First-principles data

Compound  Case  Functional  IAO charge on Ni [e]  Intrinsic atomic orbital charge on the triethylenetetramine ligand [e]  Average intrinsic atomic orbital (IAO) charge per coordinated water molecule [e]  max q_IAO(H) [e]  Spin population on Ni
[Ni(C6H18N4)(H2O)2]²⁺(aq)  octahedral, triplet, ligand bound by 4 amine N; ligand, in any protonation state: triethylenetetramine  ωB97M-V/SMD//B3LYP-D4 with no outer waters  1.30  0.54  0.08  0.429  1.70